Calculated properties

ZrV7C4S4 (#164), pair arrangement: intermediate
functional: PBEsol+DMFT
max. long-lived d moment (PM state): 0.268 μ_B
maximum equal-time d-shell moment: 1.822 μ_B

Ir3Si (#140), substitutional ruthenium impurity at the silicon site (RuSi), 1 of 8 replaced
functional: PBEsol+DMFT
max. long-lived d moment (PM state): 0.445 μ_B
maximum equal-time d-shell moment: 1.584 μ_B

Ni3Pt5Pd6Al2 (C2)
functional: PBEsol+DMFT
max. long-lived d moment (PM state): 0.484 μ_B
maximum equal-time d-shell moment: 1.042 μ_B
quasi-particle mass in units of the bare band mass: 1.607

Y2Co2Sn (P2/m)
functional: PBEsol+DMFT
max. long-lived d moment (PM state): 0.450 μ_B
maximum equal-time d-shell moment: 1.484 μ_B
quasi-particle mass in units of the bare band mass: 1.608